r²SCAN predicts that Cl substituting for Sc at the Σ5 (210)[001] symmetric tilt grain boundary in L12 Al3Sc (substituting on the most open Sc site, one solute atom per 1.12 nm²) (remark: not checked against measurements; the solute relaxes over 1 Å off that site) has an energy change on moving the solute from a substitutional site in bulk Al3Sc to the segregation site of -1.32 eV.